Simulation summary

## orthorhombic Nb14PtW in #65, Mo substituting for Nb (site 3 of 6), 1-in-28 replacement
HSE06 results
energy of substitution: -0.20 eV

## monoclinic Ga4In2S3Te3 in #8, nanosheet, 2-layer
r2SCAN+D3(BJ)-ATM results
remark: doubtful
ionization potential (IP): 5.82 eV

## orthorhombic MoSe4V in #51, neutral vacant Se site (next to 1 Mo and 2 V), 24 atoms per supercell
r2SCAN+rVV10 results
remark: doubtful
near-Fermi-level density of states (DOS, window half-width ≈ 0.4 eV): 0.387 states/eV per atom
DOS spin polarization near EF: 2.73 %
total spin moment per cell: 3.34 Bohr magnetons
largest atomic spin magnetic moment: 1.232 Bohr magnetons

## orthorhombic BiIn2Se4 in #74
OFR2 results
near-Fermi-level density of states (DOS, window half-width ≈ 0.4 eV): 0.262 states/eV per atom